Simulation summary

- fcc Cu (bottom) / fcc Ir (top) interface on (111) planes, the lowest in energy of 3 small samples, listed from the bottom up, matched at 13:12 surface cells, strained by up to 1.7%, each crystal's close-packed rows turned from the last one's by 16°, with about 50% of the atoms exchanged at random between the two interfacial planes: PBEsol with spin–orbit coupling + Landauer transport (remark: the same calculation in r2SCAN missed its lab check on sharp joins of pure metals; the mixing is imposed, and needn't be stable) specific resistance 0.811 fΩ m², mean electron reflection probability (incident from the lower Cu) 41.0 %, mean electron reflection probability (incident from the upper Ir) 65.1 %, Landauer conductance per area 0.6540 ×10¹⁵ S/m²